First-principles data

Task: estimate the r2SCAN result for 6H perovskite Ba3NaO9Os2.
Answer: A_U 0.22

Task: estimate the r2SCAN result for Dy3Pd2Ga9 (space group Immm).
Answer: A_U 0.82

Q: What does r²SCAN+U give for BaMoO8P2 (space group P-3)?
A: The A_U is 0.74.

Task: estimate the r2SCAN result for lanthanum iron ruthenium phosphide (LaFeRuP2) (space group I-4m2).
Answer: A_U 1.6

Q: What does r2SCAN give for intermetallic BaIn4 (space group P-1)?
A: The A_U is 1.5.

Task: estimate the r2SCAN result for InNbSSe (space group P3m1).
Answer: A_U 3.5

Task: estimate the r2SCAN result for intermetallic Sr3Pd3Zn8 (space group Immm).
Answer: A_U 1.7

Task: estimate the r2SCAN result for GePd4Si3Y2 (space group P-4m2).
Answer: A_U 0.31

Q: What does r2SCAN give for hafnium zinc aluminum carbide (Hf4ZnAlC2) (space group P-6m2)?
A: The A_U is 0.23.

Task: estimate the r²SCAN+rVV10 result for Y6WBi2 (space group P-62m).
Answer: A_U 0.22

Q: What does r2SCAN give for intermetallic VMnPd2 (space group P4/mmm)?
A: The A_U is 1.5.